Formula; System; Method; Remark; Result; experimental value
largely disordered Mg3Nb on amorphous HfO2 with 4.5 O/nm² between them; -; r2SCAN meta-GGA; a learned potential made the glass; work function Φ of the detached electrode 3.902 eV; -
Sn in place of Ge at the interface of Al(001) on Ge(001); 1.55×10¹⁴ per cm²; HSE06 hybrid DFT; "an idealized interface; the same calculation in r2SCAN failed its lab check"; "energy of segregation from the germanium interior to the interface -0.18 eV; change in electron barrier height upon doping -0.01 eV"; -
Pd(001) on ζ-Fe2N-structured Mo₂C(111); -; r²SCAN+rVV10; -; "work of separation 4.04 J/m2; Wad (capped at 2γ_metal) 4.04 J/m2; θc 22 °; interlayer distance at the interface 1.39 angstrom"; -
amorphous Ba0.6Si0.4O1.2N0.13 on GaSb; -; r²SCAN with hybrid band edges; "a learned potential made the glass; this method failed its lab check"; "ΔEc (Ba₀.₆Si₀.₄O₁.₂N₀.₁₃ relative to GaSb) 2.259 eV; ΔEv (barrier for holes) 2.406 eV"; -
CdS(101̄0) [P6₃mc]/GeS₂(001) [P2₁/c] stack; -; r²SCAN+rVV10; -; "work of separation 0.23 J/m2; shortest interatomic distance across the interface 2.98 angstrom; interface dipole 0.44 eV"; -
a-Mg₀.₉Nb₀.₁O₁.₁₅/4H-SiC interface; -; r2SCAN meta-GGA; a learned potential made the glass; "dielectric film density 3.254 g/cc; ion-clamped dielectric constant of the insulator 3.134"; -
P-3m1 SrZn2As2(10-11) on P-4m2 AlGaAs2(100) [zincblende (110)]; -; r²SCAN+rVV10; -; "work of separation 0.56 J/m2; shortest interatomic distance across the interface 2.45 angstrom; interface dipole -1.00 eV"; -
Tl/ZnSe(001) Schottky contact; -; r²SCAN with HSE06 band edges; "this method failed a lab check: a barrier's change between two contacts on one III–V crystal; this method failed a lab check: a barrier's change between two nitrides or other such compounds on Si or Ge"; "Ec − EF at the interface 1.30 eV; EF − Ev at the interface 0.99 eV"; -
ZnSe(110) [F4̄3m] deposited on InGaAs₂(112) [P4̄m2] [zincblende (110)]; -; r²SCAN+rVV10; not checked against measurements; "valence band discontinuity ΔEv (positive if higher in ZnSe) -0.81 eV; conduction band discontinuity ΔEc (positive if higher in ZnSe) 0.73 eV"; -
Pt(111) on orthorhombic perovskite-structured LaInO₃(010); -; r²SCAN+rVV10; -; interlayer distance at the interface 2.01 angstrom; -
amorphous Al0.5La0.5O1.29N0.14 on GaN; -; r²SCAN with hybrid band edges; a learned potential made the glass; ΔEv (barrier for holes) -0.148 eV; -
Ni(111) on ZrO₂(001) (tetragonal zirconia type); -; r²SCAN+rVV10; this method failed a lab check: a work of adhesion's change between two substrates; "work of separation 1.44 J/m2; Wad (capped at 2γ_metal) 1.44 J/m2; θc 115 °"; Ni on ZrO2: work of adhesion = 0.9 J/m² (liquid metal)
TiO₂(101) [P4₂/mnm] covered by NbRh₃(111) [Pm3̄m]; -; r²SCAN+rVV10 with HSE06 band edges; this method failed a lab check: a barrier's change between two metals on one substrate; "Ec − EF at the interface 0.71 eV; EF − Ev at the interface 2.67 eV"; -
ZnSb(100) [Pbca] deposited on MgS(100) [Fm3̄m]; -; r²SCAN+rVV10 with HSE06 band edges; -; "valence band discontinuity ΔEv (positive if higher in ZnSb) 1.22 eV; conduction band discontinuity ΔEc (positive if higher in ZnSb) -1.95 eV"; -
ScAlCO(011̄2) [R3̄m] covered by Sn(110) [I4₁/amd]; -; r²SCAN+rVV10 with HSE06 band edges; this method failed a lab check: a barrier's change between two metals on one substrate; "Ec − EF at the interface 0.61 eV; EF − Ev at the interface 0.56 eV"; -
MoP(0001) [P6̄m2]/RbSmO₂(0001) [R3̄m] stack; -; r²SCAN+rVV10; this method failed a lab check: work of separation; work of separation 0.67 J/m2; -
ZrCu₅/Ge(001) Schottky contact; -; r²SCAN with HSE06 band edges; this method failed its lab check; "Ec − EF at the interface 0.29 eV; EF − Ev at the interface 0.36 eV"; -
Ni₂B/ZnO(0001) Schottky contact; -; r2SCAN meta-GGA; -; specific interface energy γi 0.62 J/m2; -
P4/nmm BiOF(001) on P21/m Zn3Mo2O9(001); -; r²SCAN+rVV10; -; "work of separation 0.88 J/m2; shortest interatomic distance across the interface 2.01 angstrom; interface dipole -0.73 eV"; -
Hf₃Os/a-ZrO₂ interface; -; r2SCAN meta-GGA; a learned potential made the glass; "work function Φ of the detached electrode 3.557 eV; unrelaxed work of adhesion 4.178 J/m2"; -
Cu₃Ge(001) [Pmmn]/KNdS₂(0001) [R3̄m] stack; -; r²SCAN+rVV10; this method failed a lab check: work of separation; work of separation 0.33 J/m2; -
ThCu₂P₂(0001) [P3̄m1] deposited on PbBr₂(001) [Pnma]; -; r²SCAN+rVV10 with HSE06 band edges; -; valence band discontinuity ΔEv (positive if higher in ThCu₂P₂) 2.53 eV; -
Ti₂N/H-terminated diamond(111) Schottky contact; -; r2SCAN meta-GGA; -; specific interface energy γi 1.54 J/m2; -
GaN(101̄0) [P6₃mc]/CaCrO₄(110) [I4₁/amd] stack; -; r²SCAN+rVV10; -; "work of separation 0.75 J/m2; shortest interatomic distance across the interface 1.96 angstrom; interface dipole 0.27 eV"; -
a-La₀.₈Dy₀.₂O₁.₅/GaN interface; -; r²SCAN with hybrid band edges; "a learned potential made the glass; this method failed a lab check: barrier for electrons; 4f levels left out"; ΔEc (La₀.₈Dy₀.₂O₁.₅ relative to GaN) 1.836 eV; -
P63/mmc Nb4AlC3(0001) on P21/c Ag2SiS3(001); -; r²SCAN+rVV10; -; "shortest interatomic distance across the interface 2.47 angstrom; interface dipole 0.21 eV"; -
SiO₂(amorphous)/HfO₂(largely crystalline) with a layer of 75% Al–25% La mixed oxide; -; r2SCAN meta-GGA; a learned potential made the glass; "Vth change -0.220 V; increase in total thickness (Δd) 2.206 angstrom; relative energy per cation (crystalline oxide = 0) 0.110 eV"; -
SiO₂(amorphous)/HfO₂(largely crystalline) with a layer of 75% Sr–25% Ho mixed oxide; -; r²SCAN with HSE06's opening; "a learned potential made the glass; 4f levels left out"; calculated electronic band gap of the slab model 4.780 eV; -
Pm-3m YPd3(111) on P63/mmc BN(0001); -; r²SCAN+rVV10; -; "shortest interatomic distance across the interface 2.93 angstrom; interface dipole 1.13 eV"; -
TaIr3 on ZnTe(001); -; r²SCAN with HSE06 band edges; this method failed its lab check; "Ec − EF at the interface 1.13 eV; EF − Ev at the interface 0.83 eV"; -
a-Nb₀.₈Ho₀.₂O₂.₃/GaN interface; -; dielectric-dependent PBE0; "a learned potential made the glass; 4f levels left out"; calculated gate dielectric bandgap 5.311 eV; -
HfN on 4H-SiC(0001); -; r²SCAN with HSE06 band edges; this method failed its lab check; "Ec − EF at the interface 1.42 eV; EF − Ev at the interface 1.72 eV"; -